Calculated properties

Within PBEsol, the hafnium molybdenum nitride HfMoN2 (#187) (at a pressure of 4 GPa) is found to have an electronic DOS in a window of about ±0.2 eV centered on the Fermi energy of 0.369 states/eV per atom.
Within PBEsol, intermetallic RuNi4Al5 (#123) is found to have an electronic DOS in a window of about ±0.2 eV centered on the Fermi energy of 0.458 states/eV per atom.
VF3Cl (#221) was studied in LDA (remark: doubtful: the run may have ended in a false, metastable or unconverged electronic or spin state), where its electronic DOS in a window of about ±0.2 eV centered on the Fermi energy equals 1.036 states/eV per atom and its spin polarisation near the Fermi level equals 96.90 %.
Hf3RhCo2Al3 (P-62m) was studied in r2SCAN, where its electronic DOS in a window of about ±0.2 eV centered on the Fermi energy equals 0.581 states/eV per atom, its Hill-averaged shear modulus GH equals 59.25 GPa, its VRH-averaged elastic modulus E equals 158.6 GPa, its elastic stiffness constant C11 equals 243.7 GPa, its elastic stiffness constant C12 equals 104.2 GPa and its elastic stiffness constant C13 equals 150.4 GPa.